Computed values

compound & case & functional & remark & activation energy from the adsorbed reactant [eV] & apparent activation barrier, referenced to the gas-phase reactant [eV] & change in apparent activation energy relative to the clean surface, both measured from the gas phase [eV] \\
\hline
the reaction Al(N(CH3)2)3* → Al(N(CH3)2)2* + N(CH3)2* on Al-terminated RuAl(100) precovered with 1.9 chd per nm² & 1.61 nm² cell, chd: 1,3-cyclohexadiene & r2SCAN+rVV10//rev-vdW-DF2 & the same calculation in rev-vdW-DF2 missed its lab check on clean surfaces' barriers; the layer rearranges into a higher form than its reference, and a lower one may exist & 0.79 & -0.62 & 1.57 \\